Calculated properties

r²SCAN-D4/SMD//B3LYP-D4 with no outer waters predicts that the aqueous conversion of [Ru(C6H5O3)(H2O)4]²⁺ (octahedral, doublet, ligand bound by 1 carbonyl O and 1 phenolic O) to [Ru(C6H6O3)(OH)(H2O)4]²⁺ (octahedral, doublet, ligand bound by 1 phenolic O, protonated at carbonyl O) (balanced by liquid water; ligand, in any protonation state: maltolate) (remark: not checked against measurements) has a standard Gibbs energy change at 25 °C of 31.9 kJ/mol. r²SCAN-D4/SMD//B3LYP-D4 with no outer waters predicts that the aqueous conversion of [WO2(C6H5O7)(OH)]²⁻ (distorted octahedral, singlet, ligand bound by 1 alcohol O and 2 carboxyl O, protonated at carboxyl O) to [WO2(C6H5O7)(OH)(H2O)]²⁻ (octahedral, singlet, ligand bound by 1 alcohol O and 1 carboxyl O, protonated at carboxyl O) (balanced by liquid water; ligand, in any protonation state: citrate) (remark: not checked against measurements) has a standard Gibbs energy change at 25 °C of 26.2 kJ/mol. ωB97M-V/SMD//B3LYP-D4 with no outer waters gives the aqueous conversion of [Ge(C6H4O7)(OH)2(H2O)]²⁻ (octahedral, singlet, ligand bound by 1 alcohol O and 2 carboxyl O) to [Ge(C6H5O7)(OH)3]²⁻ (octahedral, singlet, ligand bound by 1 alcohol O and 2 carboxyl O, protonated at carboxyl O) (balanced by liquid water; ligand, in any protonation state: citrate) (remark: not checked against measurements) a standard Gibbs energy change at 25 °C of -11.9 kJ/mol. ωB97M-V/SMD//B3LYP-D4 with no outer waters gives the aqueous-phase transformation of the distorted octahedral complex [InCl₃(H₂O)₃] into the trigonal bipyramidal complex [InCl₃(H₂O)₂] (both singlets) (H₂O(l) used to balance the equation) (remark: not checked against measurements) a standard Gibbs energy change at 25 °C of 3.7 kJ/mol.